DFT results

Tl3PbIn3Br8 (R-3m) was studied in r2SCAN+rVV10 shifted to the HSE06 gap, where its calculated absorption edge offset above Eg equals 0.19 eV, its direct absorption onset at α = 10 μm⁻¹ equals 3.27 eV, its direct absorption coefficient at 589 nm equals 0.00 per μm and its photovoltaic efficiency limit of a 0.5 μm film from direct optical transitions equals 15.0 %.